Relaxed structures from a DFT study of Ag (Fm-3m); in shear on (110) along [001]

They can include metastable forms, forms that only their symmetry keeps from distorting, and reference structures, such as a clean host or a free molecule. Many lattices were held, and may come from another functional.

The crystal (Ag), relaxed in r2SCAN with its shear strain held at 1.4% and its other strains free:
{"group": "C2/m", "cell": {"a": 4.996, "b": 2.904, "c": 2.904, "beta": 124.73}, "sites": [["Ag", "2a", 0, 0, 0]]}

The crystal (Ag), relaxed in r2SCAN with its shear strain held at 3.5% and its other strains free:
{"group": "C2/m", "cell": {"a": 4.95, "b": 2.904, "c": 2.903, "beta": 123.87}, "sites": [["Ag", "2a", 0, 0, 0]]}

The crystal (Ag), relaxed in r2SCAN with its shear strain held at 7% and its other strains free:
{"group": "C2/m", "cell": {"a": 4.88, "b": 2.907, "c": 2.901, "beta": 122.36}, "sites": [["Ag", "2a", 0, 0, 0]]}

The crystal (Ag), relaxed in r2SCAN with its shear strain held at 10.5% and its other strains free:
{"group": "C2/m", "cell": {"a": 4.815, "b": 2.913, "c": 2.9, "beta": 120.76}, "sites": [["Ag", "2a", 0, 0, 0]]}

The crystal (Ag), relaxed in r2SCAN with its shear strain held at 14% and its other strains free:
{"group": "C2/m", "cell": {"a": 4.759, "b": 2.919, "c": 2.897, "beta": 119.0}, "sites": [["Ag", "2a", 0, 0, 0]]}

The crystal (Ag), relaxed in r2SCAN with its shear strain held at 17.5% and its other strains free:
{"group": "C2/m", "cell": {"a": 4.716, "b": 2.921, "c": 2.892, "beta": 117.01}, "sites": [["Ag", "2a", 0, 0, 0]]}

The crystal (Ag), relaxed in r2SCAN with its shear strain held at 21% and its other strains free:
{"group": "C2/m", "cell": {"a": 4.684, "b": 2.922, "c": 2.885, "beta": 114.82}, "sites": [["Ag", "2a", 0, 0, 0]]}

The crystal (Ag), relaxed in r2SCAN with its shear strain held at 24.5% and its other strains free:
{"group": "C2/m", "cell": {"a": 4.674, "b": 2.915, "c": 2.87, "beta": 112.16}, "sites": [["Ag", "2a", 0, 0, 0]]}

The crystal (Ag), relaxed in r2SCAN with its shear strain held at 28% and its other strains free:
{"group": "C2/m", "cell": {"a": 4.682, "b": 2.899, "c": 2.849, "beta": 109.1}, "sites": [["Ag", "2a", 0, 0, 0]]}

The crystal (Ag), relaxed in r2SCAN with its shear strain held at 26.25% and its other strains free:
{"group": "C2/m", "cell": {"a": 4.676, "b": 2.907, "c": 2.86, "beta": 110.67}, "sites": [["Ag", "2a", 0, 0, 0]]}

The crystal (Ag), relaxed in r2SCAN with its shear strain held at 22.99% and its other strains free:
{"group": "C2/m", "cell": {"a": 4.677, "b": 2.918, "c": 2.877, "beta": 113.33}, "sites": [["Ag", "2a", 0, 0, 0]]}

The crystal (Ag), relaxed in PBEsol with its shear strain held at 1.4% and its other strains free:
{"group": "C2/m", "cell": {"a": 4.934, "b": 2.867, "c": 2.867, "beta": 124.73}, "sites": [["Ag", "2a", 0, 0, 0]]}

The crystal (Ag), relaxed in PBEsol with its shear strain held at 3.5% and its other strains free:
{"group": "C2/m", "cell": {"a": 4.889, "b": 2.868, "c": 2.867, "beta": 123.87}, "sites": [["Ag", "2a", 0, 0, 0]]}

The crystal (Ag), relaxed in PBEsol with its shear strain held at 7% and its other strains free:
{"group": "C2/m", "cell": {"a": 4.821, "b": 2.869, "c": 2.865, "beta": 122.34}, "sites": [["Ag", "2a", 0, 0, 0]]}

The crystal (Ag), relaxed in PBEsol with its shear strain held at 10.5% and its other strains free:
{"group": "C2/m", "cell": {"a": 4.756, "b": 2.876, "c": 2.864, "beta": 120.76}, "sites": [["Ag", "2a", 0, 0, 0]]}

The crystal (Ag), relaxed in PBEsol with its shear strain held at 14% and its other strains free:
{"group": "C2/m", "cell": {"a": 4.699, "b": 2.882, "c": 2.863, "beta": 119.04}, "sites": [["Ag", "2a", 0, 0, 0]]}

The crystal (Ag), relaxed in PBEsol with its shear strain held at 17.5% and its other strains free:
{"group": "C2/m", "cell": {"a": 4.658, "b": 2.884, "c": 2.858, "beta": 117.05}, "sites": [["Ag", "2a", 0, 0, 0]]}

The crystal (Ag), relaxed in PBEsol with its shear strain held at 21% and its other strains free:
{"group": "C2/m", "cell": {"a": 4.622, "b": 2.888, "c": 2.853, "beta": 114.94}, "sites": [["Ag", "2a", 0, 0, 0]]}

The crystal (Ag), relaxed in PBEsol with its shear strain held at 28% and its other strains free:
{"group": "C2/m", "cell": {"a": 4.611, "b": 2.871, "c": 2.821, "beta": 109.37}, "sites": [["Ag", "2a", 0, 0, 0]]}

The crystal (Ag), relaxed in PBEsol with its shear strain held at 26.25% and its other strains free:
{"group": "C2/m", "cell": {"a": 4.609, "b": 2.877, "c": 2.83, "beta": 110.88}, "sites": [["Ag", "2a", 0, 0, 0]]}

The crystal (Ag), relaxed in PBEsol with its shear strain held at 24.5% and its other strains free:
{"group": "C2/m", "cell": {"a": 4.611, "b": 2.881, "c": 2.838, "beta": 112.28}, "sites": [["Ag", "2a", 0, 0, 0]]}

The crystal (Ag), relaxed in RPBE with its shear strain held at 1.4% and its other strains free:
{"group": "C2/m", "cell": {"a": 5.124, "b": 2.978, "c": 2.978, "beta": 124.73}, "sites": [["Ag", "2a", 0, 0, 0]]}

The crystal (Ag), relaxed in RPBE with its shear strain held at 3.5% and its other strains free:
{"group": "C2/m", "cell": {"a": 5.076, "b": 2.98, "c": 2.979, "beta": 123.9}, "sites": [["Ag", "2a", 0, 0, 0]]}

The crystal (Ag), relaxed in RPBE with its shear strain held at 7% and its other strains free:
{"group": "C2/m", "cell": {"a": 5.002, "b": 2.984, "c": 2.978, "beta": 122.41}, "sites": [["Ag", "2a", 0, 0, 0]]}

The crystal (Ag), relaxed in RPBE with its shear strain held at 10.5% and its other strains free:
{"group": "C2/m", "cell": {"a": 4.938, "b": 2.988, "c": 2.978, "beta": 120.82}, "sites": [["Ag", "2a", 0, 0, 0]]}

The crystal (Ag), relaxed in RPBE with its shear strain held at 14% and its other strains free:
{"group": "C2/m", "cell": {"a": 4.883, "b": 2.993, "c": 2.978, "beta": 119.1}, "sites": [["Ag", "2a", 0, 0, 0]]}

The crystal (Ag), relaxed in RPBE with its shear strain held at 17.5% and its other strains free:
{"group": "C2/m", "cell": {"a": 4.838, "b": 2.997, "c": 2.976, "beta": 117.19}, "sites": [["Ag", "2a", 0, 0, 0]]}

The crystal (Ag), relaxed in RPBE with its shear strain held at 21% and its other strains free:
{"group": "C2/m", "cell": {"a": 4.804, "b": 2.999, "c": 2.972, "beta": 115.07}, "sites": [["Ag", "2a", 0, 0, 0]]}

The crystal (Ag), relaxed in RPBE with its shear strain held at 28% and its other strains free:
{"group": "C2/m", "cell": {"a": 4.789, "b": 2.984, "c": 2.949, "beta": 109.78}, "sites": [["Ag", "2a", 0, 0, 0]]}

The crystal (Ag), relaxed in RPBE with its shear strain held at 24.5% and its other strains free:
{"group": "C2/m", "cell": {"a": 4.791, "b": 2.992, "c": 2.963, "beta": 112.57}, "sites": [["Ag", "2a", 0, 0, 0]]}
